DFT results

r2SCAN+U run on scheelite-type sodium cerium molybdate [I-4] (remark: the magnetic order is undecided) finished: net moment = 0.08 μB/atom
HSEsol run on AgGa7Al8Sb16 [P1] finished: net moment = 0.00 μB/atom
r2SCAN run on CaTi₅O₁₁ [Pnma] finished: net moment = 0.00 μB/atom
r2SCAN+rVV10 run on Tl₂Cu₂SnTe₄ [Ibam] finished: net moment = 0.00 μB/atom